Simulation summary

At the MACE-MPA-0 (machine-learned potential) level, the monoclinic ZrNbNO3(100) surface (P21) (14.9 Å thick film) shows an E_surf of 1.2 J/m2. According to N12, N on the O site in trigonal BaBe2ZnB2O6F2 (P-3) (with 5.56% nitrogen) has a total magnetic moment per cell of 1 μB and a maximum local spin moment of 0.597 μB. At the HSE06 hybrid DFT level, the cubic Mg2AuAg(110) surface (Fm-3m) (13.8 Å thick film) shows a calculated energy gap of 0.0 eV. According to AM05, Si on the Ge site in tetragonal YGeS (I4/mmm) (on 1 of 10 sublattice sites) (remark: doubtful: it includes the strain energy of another functional's geometry) has a substitution energy E_sub of 0.2 eV. According to RPA@r2SCAN, monoclinic CsRbH2Br3Cl (C2) has a mixing enthalpy with respect to I422 CsRbH2Cl4 and I422 CsRbH2Br4 of -3.387 meV per atom. According to DFT (PBEsol), the (010) surface of In5As2Sb3 (Cm) (4.5 Å film) has a calculated smallest direct gap of 1.424 eV. In the lab, bulk InAs0.4Sb0.6 (alloy, F-43m) shows an optical gap of 0.1 eV (298 K, approximate composition of gap minimum; may be raised by Moss-Burstein shift, optical absorption). According to r2SCAN meta-GGA, a neutral N-on-C antisite in hexagonal VW2CN2 (P-6m2) (24-atom supercell, elemental reference states) has a formation energy of 0.3 eV. According to rVV10, a sheet of In3Ga3SeTe5 (Cm) (2 layers) (remark: doubtful) has a CBM depth below vacuum of 4.3 eV. According to HSE06 hybrid DFT, Zn on the Ga site (site 1 of 3) in monoclinic ordered Ga0.5Al0.5As0.5Sb0.5 (Cm) (on 1 of 9 sublattice sites) has a calculated energy gap between occupied and unoccupied states of 0.000 eV. At the r2SCAN meta-GGA level, the cubic Fr3Bi(110) surface (Fm-3m) (9.9 Å thick film) shows a work function of 2.3 eV. At the mTASK level, rhombohedral ordered In0.2Ga0.8As0.6Sb0.4 (R3m) shows a density of states N(E) averaged over approximately E_F ± 0.4 eV of 0.020 states/eV per atom. According to DFT (PBEsol), a neutral Pt vacancy defect (site 1 of 3) in tetragonal La2Pt4AuSn3 (P-4m2) (30-atom supercell) has an average displacement of first-nearest-neighbor atoms away from the defect site of -0.354 Å and a largest displacement of a host atom of 0.361 Å.